First-principles data

sulvanite-type Cu3VTe4 [P-43m]
functional: r2SCAN meta-GGA
shear elastic modulus: 21 GPa
Young modulus: 52 GPa